Computed values

1. CaFe2Si2 (I4/mmm), (101) surface, 10.8 Å film: DFT-LDA work function 4.49 eV